Crystal; Symmetry; System; Method; Remark; Result
Cu₅Au; #12; -; HSE06 hybrid DFT; -; average DOS within approximately ±0.2 eV of the Fermi level 0.225 states/eV per atom
Mo₂RhPt; #47; -; PBEsol+SOC; -; "average DOS within approximately ±0.2 eV of the Fermi level 0.746 states/eV per atom; average vF 4.146 10⁵ m/s"
TiTaGaC; #164; -; OFR2; -; average DOS within approximately ±0.2 eV of the Fermi level 0.294 states/eV per atom
In4NP3; R3m; +3% biaxial strain in the (0001) plane, other dimensions held; r2SCAN+SOC; doubtful: the average over energy may be far from the value at the Fermi level itself, and can even change the other way; average DOS within approximately ±0.2 eV of the Fermi level 0.043 states/eV per atom